Simulation summary

* Sc$_2$H$_2$ClBr$_3$ (P3m1, no. 156), S on the Br site (site 3 of 3), 1 in 12: r2SCAN+D3(BJ) (remark: doubtful: the moment doesn't fit the electron count, so bands are partly filled on this k-mesh) net μ$_{spin}$ per cell 0.556 μ_B, largest single-site spin moment (m$_{max}$) 0.190 μ_B